Computed values

crystal, space group, theory, remark, magnetic moment per atom [μB per atom]
monoclinic HfAuNaO3, Cm, r²SCAN, -, 0.00
rhombohedral Zr3O, R-3c, r²SCAN, -, 0.00
orthorhombic Cu4Si3, Amm2, r²SCAN, -, 0.00
Li2BeCl4, I-4, r²SCAN, -, 0.00
monoclinic RbNaN2O6, Pc, r²SCAN, -, 0.00
β-Ca2SiO4, P21/c, LDA, -, 0.00
rhombohedral Ni17Fe15, R-3m, PBEsol, -, 1.54
tetragonal Mn4MgGe3, P4mm, r²SCAN, -, 0.03
orthorhombic InTbSiO5, Pbca, r²SCAN, 4f moments left out, 0.00
tetragonal nickel(II) sulfide, P4/nmm, r2SCAN+rVV10, -, 0.00
cubic Mn3ZnCu2O8, P4332, HSE06+D3, -, 0.64
Ni2PdSnO5, C2/c, r2SCAN+U+rVV10, -, 0.00